formula  space group  system  method  remark  result
Ba₂CuAuSb₂(112̄4) surface  P6̄m2  Ba₂CuAuSb₂-terminated, with Ba₂CuAuSb₂ beneath  r2SCAN+rVV10  -  tensile surface stress averaged over directions 0.4 N/m
bixbyite indium oxide  Ia3̄  Hf_In–C_O  HSE06  at or just beyond a band edge in HSE06  transition level above valence band (0/-1) 2.81 eV; transition level below conduction band (0/-1) -0.21 eV
ordered Mg₀.₅Cd₀.₅Te  R3m  Al_Mg  HSE06  -  transition level above valence band (+1/0) 2.19 eV; transition level below conduction band (+1/0) 0.03 eV
Ti₅NbC₆  C2/m  Nb–Ti antisite pair, charge: 0  r2SCAN  -  energy to exchange two nearby atoms 0.06 eV
CuV₃O₈(102̄) surface  P1̄  O-terminated, with O beneath, from the bulk band edges  r2SCAN  -  electron affinity 6.39 eV
ZnInGaO4  Cmcm  (110) surface, ending in ZnGa over O  r2SCAN  -  tensile surface stress averaged over directions -0.1 N/m
Tl₃ScS₃  P2₁/m  -  r2SCAN+rVV10  -  formation energy -1.10 eV/atom
VₓNb₁₋ₓPt₂ (x = 0.25)  Immm  randomly substituted solid solution  r2SCAN  -  formation energy -0.72 eV/atom